{"compound": "a-Al2O3 (7.2 F/nm²)", "system": "surface Al atom (bonded to F and 3 O, and to C of the adsorbate; 1.5 Å below the adsorbate-free surface's top heavy atom) beside intact adsorbed GaMe3, θ = 0.90 nm⁻²", "method": "r2SCAN+rVV10", "remark": "one small patch, and a learned potential made the glass; the surface is metastable, as it has a lower form; at best metastable, as a reacted form is lower; a bond of the surface opens", "Al–F bond length [Å]": 1.80, "shortest Al-O bond distance [Å]": 1.88, "maximum bond distance r_max(Al–O) [Å]": 1.94, "interatomic distance of the Al-C bond (substrate to adsorbate) [Å]": 2.09}
{"compound": "AlN(0001) with 3/4 ML of F (1 ML = one per top-layer Al atom)", "system": "surface Al atom (bonded to F and 3 N; 1.7 Å below the adsorbate-free surface's top heavy atom) beside reacted AlMe2Cl (split into C2H6Al (on Al and F) and Cl (on Al)), θ = 1.00 nm⁻²", "method": "r2SCAN+rVV10", "remark": "the slab has an unscreened polarization field; other products may be lower", "Al–F bond length [Å]": 1.65, "shortest Al-N bond distance [Å]": 1.91, "maximum bond distance r_max(Al–N) [Å]": 1.92}